| compound | symmetry | case | method | remark | result | lab value |
|---|---|---|---|---|---|---|
| henmilite (Ca2Cu[B(OH)4]2(OH)4) | P-1, triclinic | - | a test of r2SCAN+rVV10's magnetic order (no splitting calculated) | not an altermagnet | mean altermagnetic spin-splitting energy calculated with the HSE06 hybrid functional 0.000 eV | - |
| Lu3Th | P63/mmc, hexagonal | - | r2SCAN | - | average volume per atom 30 Å3/atom | - |
| CaPtGe | P213, cubic | - | r2SCAN | - | mass density 7.60 g/cm3; signed distance to the hull of all other phases (positive above) 41 meV per atom; cohesive energy per atom 4.82 eV/atom; D(EF) 0.19 per eV per atom | - |
| KAg2FeV2O8 | P-3 | - | r2SCAN+U | - | net spin moment 0.0 Bohr magnetons per atom | - |
| Y3Pt | Pnma | - | r2SCAN | - | average volume per atom 28 Å3/atom | - |
| NaLiFe2Si4O12 | C2, monoclinic | - | derived from the RPA on the spins' coupling (on r2SCAN+U's orbitals) | too small to rank the orders | RPA stabilization energy of the lowest antiferro- or ferrimagnetic order over FM 4.3 meV per magnetic atom | - |
| Hf2AlSi2 | Pbam, orthorhombic | - | r2SCAN | - | average volume per atom 17 Å3/atom | - |
| Tl2GeAs2S6 | P-3, trigonal | - | r2SCAN+rVV10 | - | net spin moment 0.0 Bohr magnetons per atom | - |
| half-Heusler TiPtSn | - | - | r2SCAN+rVV10 | - | computed band gap 1.0 eV | - |
| monoclinic In2Ge2O7 | - | - | HSE06 | - | computed smallest direct band-gap energy Eg,dir 3.86 eV | band gap = 4.43 eV |
| Na3Ag8Pb | R3m, rhombohedral | - | r2SCAN | - | mass density 7.59 g/cm3; signed distance to the hull of all other phases (positive above) 31 meV per atom; cohesive energy per atom 2.47 eV/atom; D(EF) 0.27 per eV per atom | - |
| AgCrO4 | P-1 | - | HSE06 | the magnetic order is undecided | maximum atomic magnetic moment μ_max 0.50 μB; μ0M 0.00 T | - |
| YVFe11 | Imm2 | (100) surface | r2SCAN | - | surface energy σ 2.2 J m⁻² | - |
| Mg2ZnO3 | P-3m1, trigonal | - | r2SCAN | - | mass density 4.75 g/cm3; signed distance to the hull of all other phases (positive above) 34 meV per atom; cohesive energy per atom 4.73 eV/atom | - |
| Eu2Pd3AuGa4 | P-4m2, tetragonal | - | r2SCAN | - | mass density 9.24 g/cm3; signed distance to the hull of all other phases (positive above) 45 meV per atom; cohesive energy per atom 3.87 eV/atom; D(EF) 0.70 per eV per atom | - |
| B1 ZnO | - | - | r2SCAN | - | net spin moment 0.0 Bohr magnetons per atom | ZnO (P63mc): saturation moment per atom = 0.0045 μB (298 K, defect-induced magnetism, 480 nm thick film, maximum versus thickness; bulk is diamagnetic, SQUID magnetometry) |